Simulation summary

crystal & symmetry & system & theory & result & experiment \\
\hline
(100) monoclinic InScO3 surface & C2/m, no. 12 & 17.5 Å thick layer & SevenNet-0 (machine-learned potential) & surface formation energy 0.79 J/m^2 & - \\
AlVO4 & I-4m2 & (100) surface, 7.4 Å film & HSE06 & ionization potential 9.07 eV & - \\
orthorhombic PtPdAuIn & Pmm2, no. 25 & - & PET-MAD-S 1.6 (machine-learned potential) & ΔHf -0.37 eV atom⁻¹ & - \\
CaZn2Ge2 & P4/nmm & - & PBEsol & calculated energy band gap 0.00 eV & - \\
Ba2ZrNbO6 & P4/mmm & Cl substituting for O (next to 2 Zr), 16.7% Cl & PBE & mean density of states in a window of roughly ±0.4 eV centred on EF 0.347 states/eV per atom & - \\
wurtzite ZnSe & P63mc & (10-10) surface, 10.3 Å film & PBEsol & CBM depth below vacuum 3.95 eV & ZnSe (F-43m): electron affinity 4.09 eV (300 K) \\
rhombohedral TiVC2 & R-3m, no. 166 & neutral interstitial C, 28-atom simulation cell & r2SCAN & maximum host-atom displacement Δr_max 0.484 Å & - \\
orthorhombic B4AlSb2As3 & Imm2, no. 44 & - & PBE & hole eff. mass (directional harmonic avg.) 0.303 m_e; enthalpy of mixing ΔH_mix from the Cm end members B4AlSb5 and B4AlAs5 51.44 meV per atom & - \\